Calculated properties

In3TeCl7 (space group No. 8) / r2SCAN+rVV10 / monolayer thickness between outermost atomic centers 3.36 angstrom / single-layer strain on separation from the parent crystal 0.0 % / interlayer distance in the bulk crystal 6.15 angstrom / nearest atom-pair distance across the interlayer gap 3.59 angstrom
intermetallic Ba6Pd2Ga (space group No. 69) / r2SCAN+rVV10 / monolayer thickness between outermost atomic centers 3.80 angstrom / interlayer distance in the bulk crystal 7.65 angstrom / nearest atom-pair distance across the interlayer gap 4.76 angstrom
AgV2S4 (silver vanadium sulfide) (space group No. 156) / r2SCAN+rVV10 / monolayer thickness between outermost atomic centers 10.16 angstrom / single-layer strain on separation from the parent crystal 0.0 % / interlayer distance in the bulk crystal 13.18 angstrom / nearest atom-pair distance across the interlayer gap 3.51 angstrom
Cu2TcCl6 (copper technetium chloride) (space group No. 148) / r2SCAN+rVV10 / monolayer thickness between outermost atomic centers 2.80 angstrom / interlayer distance in the bulk crystal 5.74 angstrom / nearest atom-pair distance across the interlayer gap 3.55 angstrom
C16H22N2O20P4Zn3 (space group No. 2) / r2SCAN+rVV10 / monolayer thickness between outermost atomic centers 8.69 angstrom / interlayer distance in the bulk crystal 7.18 angstrom / nearest atom-pair distance across the interlayer gap 1.57 angstrom
As2O3 (space group No. 4), layer: kind 2 of 2 / r2SCAN+rVV10 / monolayer thickness between outermost atomic centers 2.11 angstrom / interlayer distance in the bulk crystal 4.31 angstrom / nearest atom-pair distance across the interlayer gap 2.89 angstrom
AlPoBr (space group No. 14) / r2SCAN+rVV10 / monolayer thickness between outermost atomic centers 4.53 angstrom / interlayer distance in the bulk crystal 6.78 angstrom / nearest atom-pair distance across the interlayer gap 3.97 angstrom
RaAu2F12 (radium gold fluoride) (space group No. 115) / r2SCAN+rVV10 / monolayer thickness between outermost atomic centers 7.98 angstrom / single-layer strain on separation from the parent crystal -6.4 % / interlayer distance in the bulk crystal 6.54 angstrom / nearest atom-pair distance across the interlayer gap 2.70 angstrom
Cu2CrS4 (copper chromium sulfide) (space group No. 121) / r2SCAN+rVV10 / monolayer thickness between outermost atomic centers 2.56 angstrom / single-layer strain on separation from the parent crystal 0.0 % / interlayer distance in the bulk crystal 4.97 angstrom / nearest atom-pair distance across the interlayer gap 3.56 angstrom
Zr3SbSe8 (space group No. 166) / r2SCAN+rVV10 / monolayer thickness between outermost atomic centers 3.12 angstrom / single-layer strain on separation from the parent crystal 0.0 % / interlayer distance in the bulk crystal 6.27 angstrom / nearest atom-pair distance across the interlayer gap 3.83 angstrom
Mg2SCl2 (space group No. 164) / r2SCAN+rVV10 / monolayer thickness between outermost atomic centers 5.73 angstrom / single-layer strain on separation from the parent crystal 0.0 % / interlayer distance in the bulk crystal 8.81 angstrom / nearest atom-pair distance across the interlayer gap 3.74 angstrom
ZnVCl4 (zinc vanadium chloride) (space group No. 10) / r2SCAN+U+rVV10 / monolayer thickness between outermost atomic centers 2.76 angstrom / single-layer strain on separation from the parent crystal 0.0 % / interlayer distance in the bulk crystal 5.78 angstrom / nearest atom-pair distance across the interlayer gap 3.67 angstrom
ZrGeF6 (space group No. 13) / r2SCAN+rVV10 / monolayer thickness between outermost atomic centers 4.13 angstrom / interlayer distance in the bulk crystal 5.19 angstrom / nearest atom-pair distance across the interlayer gap 2.85 angstrom
GdHIF (space group No. 166) / r2SCAN+rVV10 / monolayer thickness between outermost atomic centers 7.83 angstrom / single-layer strain on separation from the parent crystal 0.0 % / interlayer distance in the bulk crystal 11.36 angstrom / nearest atom-pair distance across the interlayer gap 4.20 angstrom
ordered Sr0.25Ca0.75Br2 (space group No. 166) / r2SCAN+rVV10 / monolayer thickness between outermost atomic centers 3.15 angstrom / single-layer strain on separation from the parent crystal -0.6 % / interlayer distance in the bulk crystal 6.17 angstrom / nearest atom-pair distance across the interlayer gap 3.90 angstrom
ThSbNSe2 (space group No. 129) / r2SCAN+rVV10 / monolayer thickness between outermost atomic centers 11.35 angstrom / single-layer strain on separation from the parent crystal -0.2 % / interlayer distance in the bulk crystal 14.47 angstrom / nearest atom-pair distance across the interlayer gap 3.49 angstrom
La2Bi7O14 (lanthanum bismuth oxide) (space group No. 1) / r2SCAN+rVV10 / monolayer thickness between outermost atomic centers 6.05 angstrom / interlayer distance in the bulk crystal 9.20 angstrom / nearest atom-pair distance across the interlayer gap 3.35 angstrom
CrTeSe (space group No. 156) / r2SCAN+rVV10 / monolayer thickness between outermost atomic centers 3.24 angstrom / single-layer strain on separation from the parent crystal -2.5 % / interlayer distance in the bulk crystal 6.16 angstrom / nearest atom-pair distance across the interlayer gap 3.73 angstrom
GeTeSe (space group No. 1) / r2SCAN+rVV10 / monolayer thickness between outermost atomic centers 4.81 angstrom / interlayer distance in the bulk crystal 7.24 angstrom / nearest atom-pair distance across the interlayer gap 3.74 angstrom
Y3ScC2 (space group C2/m) / r2SCAN+rVV10 / monolayer thickness between outermost atomic centers 3.03 angstrom / interlayer distance in the bulk crystal 5.99 angstrom / nearest atom-pair distance across the interlayer gap 3.88 angstrom
C18H10N4O4Zn (space group No. 2) / r2SCAN+rVV10 / monolayer thickness between outermost atomic centers 19.56 angstrom / interlayer distance in the bulk crystal 13.45 angstrom / nearest atom-pair distance across the interlayer gap 1.98 angstrom
Ni2FeSe6 (nickel iron selenide) (space group No. 12) / r2SCAN+rVV10 / monolayer thickness between outermost atomic centers 2.68 angstrom / interlayer distance in the bulk crystal 5.13 angstrom / nearest atom-pair distance across the interlayer gap 3.26 angstrom
NbS2 (space group P63/mmc) / r2SCAN+rVV10 / monolayer thickness between outermost atomic centers 3.12 angstrom / single-layer strain on separation from the parent crystal 0.0 % / interlayer distance in the bulk crystal 6.07 angstrom / nearest atom-pair distance across the interlayer gap 3.52 angstrom
MnPdTe4 (space group P2/m) / r2SCAN+rVV10 / monolayer thickness between outermost atomic centers 3.06 angstrom / interlayer distance in the bulk crystal 5.51 angstrom / nearest atom-pair distance across the interlayer gap 3.45 angstrom
CrSeS (space group P21/m) / r2SCAN+rVV10 / monolayer thickness between outermost atomic centers 2.88 angstrom / interlayer distance in the bulk crystal 5.50 angstrom / nearest atom-pair distance across the interlayer gap 3.37 angstrom
Sc2CCl2 (space group P-3m1) / r2SCAN+rVV10 / monolayer thickness between outermost atomic centers 5.78 angstrom / single-layer strain on separation from the parent crystal 0.0 % / interlayer distance in the bulk crystal 8.86 angstrom / nearest atom-pair distance across the interlayer gap 3.67 angstrom
TiSe2 (space group P-3m1) / r2SCAN+rVV10 / monolayer thickness between outermost atomic centers 3.04 angstrom / single-layer strain on separation from the parent crystal 0.0 % / interlayer distance in the bulk crystal 6.08 angstrom / nearest atom-pair distance across the interlayer gap 3.66 angstrom
C4H6Ag2F6O7S2 (space group No. 2) / r2SCAN+rVV10 / monolayer thickness between outermost atomic centers 9.52 angstrom / interlayer distance in the bulk crystal 10.49 angstrom / nearest atom-pair distance across the interlayer gap 2.54 angstrom
Cu2Sb2Se5 (space group No. 12) / r2SCAN+rVV10 / monolayer thickness between outermost atomic centers 6.01 angstrom / interlayer distance in the bulk crystal 8.66 angstrom / nearest atom-pair distance across the interlayer gap 3.47 angstrom
Hf2SbSe6 (space group No. 12) / r2SCAN+rVV10 / monolayer thickness between outermost atomic centers 3.17 angstrom / single-layer strain on separation from the parent crystal 0.0 % / interlayer distance in the bulk crystal 6.31 angstrom / nearest atom-pair distance across the interlayer gap 3.61 angstrom
CuVP2S6 (space group P1) / r2SCAN+rVV10 / monolayer thickness between outermost atomic centers 3.30 angstrom / interlayer distance in the bulk crystal 6.44 angstrom / nearest atom-pair distance across the interlayer gap 3.42 angstrom
Cu2ZrBr6 (copper zirconium bromide) (space group No. 148) / r2SCAN+rVV10 / monolayer thickness between outermost atomic centers 3.13 angstrom / single-layer strain on separation from the parent crystal 0.0 % / interlayer distance in the bulk crystal 6.26 angstrom / nearest atom-pair distance across the interlayer gap 3.82 angstrom